Computed values

crystal & symmetry & theory & result \\
\hline
W2Co21B6 & Fm-3m & DFT-r2SCAN & density 9.85 g/cm³; energy above competing phases 23 meV/atom; cohesive energy 5.39 eV/atom; states at Fermi level 0.76 per eV per atom \\
trigonal V$_{2}$FeAg$_{2}$RbO$_{8}$ & P$\bar{3}$ & r2SCAN+U & shear modulus 35 GPa; Young's modulus 94 GPa \\
ScPd5Al2 & I4/mmm & DFT-r2SCAN & magnetic moment 0.0 μB/atom \\
monoclinic LiCr$_{3}$O$_{13}$P$_{3}$ & P2$_{1}$/m & DFT-HSE06 & volume 12 Å³/atom \\